Task: estimate the r²SCAN result for the recoil ejection of Pt from the surface of bare Pt(100) surface (outward normal kick, outermost Pt site with 8 Pt-Pt bonds to the surface, 1.23 nm² surface cell at 0 K).
Answer: ⟨d(Pt-Pt)⟩ to the surface before the kick 2.77 Å, q_Bader of the kicked Pt (before the kick) -0.06 e and mean Bader charge ⟨q_Pt⟩ of its bonding partners before the recoil 0.00 e